Ge7C in #215, neutral V_C, carbon-rich, 32 atoms/cell / optB88-vdW (remark: doubtful: it includes the strain energy of another functional's geometry) / formation enthalpy -0.63 eV
W4C3 in #139, neutral V_W (4-fold site), carbon-rich, 35 atoms/cell / r2SCAN+SOC / formation enthalpy 1.08 eV
HfSn3S4Se4 in #156, neutral Hf_Sn (site 1 of 3), relative to the pure elements, supercell of 36 atoms / rev-vdW-DF2 / formation enthalpy -2.88 eV
Hf6ZrN7 in #12, neutral H_i, relative to the pure elements, supercell of 42 atoms / hybrid DFT (HSE06) (remark: doubtful: it includes the strain energy of another functional's geometry) / formation enthalpy 1.31 eV
CdZn2Se2Te in #156, neutral V_Zn (next to 1 Se and 3 Te), relative to the pure elements, supercell of 24 atoms / PET-OMAD-S (machine-learned potential) / formation enthalpy 2.34 eV
Ge8SSe3Te4 in #6, neutral Te_Se (site 2 of 3), relative to the pure elements, supercell of 32 atoms / DFT (r2SCAN) (remark: doubtful: it includes the strain energy of another functional's geometry) / formation enthalpy 0.39 eV
Ti2Sn2SSe7 in #156, neutral V_Se (site 3 of 7), relative to the pure elements, supercell of 36 atoms / r2SCAN+D3(BJ) / formation enthalpy 1.51 eV
Y3Ni7Ge4 in #12, neutral V_Y (site 2 of 2), relative to the pure elements, supercell of 28 atoms / hybrid DFT (HSE06) (remark: doubtful: it includes the strain energy of another functional's geometry) / formation enthalpy 4.21 eV